Calculated properties

When an unsupported MgO(100) film (NaCl structure, Fm-3m, 8 cation layers) ((2×2) surface cell of 35 Å², 5 H2O adsorbed per side) is calculated with r2SCAN+rVV10 (remark: not checked against measurements), the change from the bulk in the spacing between cation layers 1 and 2 (counted from the surface, mean of both faces) is 2.2 %, the change from the bulk in the spacing between cation layers 2 and 3 (counted from the surface, mean of both faces) is -0.3 %, the change from the bulk in the spacing between cation layers 3 and 4 (counted from the surface, mean of both faces) is 0.1 % and the change from the bulk in the spacing between cation layers 4 and 5 (counted from the surface, mean of both faces) is 0.0 %. We ran rev-vdW-DF2 on Co(tmeda)(C2H4) adsorbed on Co(0001) (tmeda: tetramethylethylenediamine) and found that its net Bader charge on the adsorbate is 0.00 e, its work function change on adsorption (one adsorbate per 1.33 nm²) is -1.93 eV and its highest harmonic wavenumber of the adsorbate is 3058 cm-1.